DFT results

r²SCAN+rVV10 predicts that W:HfO₂, tetragonal P42/nmc, 6.25% cation-site substitution with 3.12% cation-site vacancies as charge compensation (zero stress, one Hf₂₉W₂O₆₄ special quasirandom structure (SQS)) (remark: the tetragonal cell is distorted, and is tetragonal only on average; the cell is held, and may deform if free) has an effective frequency of the polar phonons of 242 cm⁻¹.
r²SCAN+rVV10 predicts that t-ZrO₂:Gd (P42/nmc) with 12.5% Gd on the cation sublattice and 3.12% charge-compensating V_O on the O sublattice (zero stress, one Zr₂₈Gd₄O₆₂ special quasirandom structure (SQS)) (remark: the cell is held, and may deform if free) has an effective frequency of the polar phonons of 237 cm⁻¹.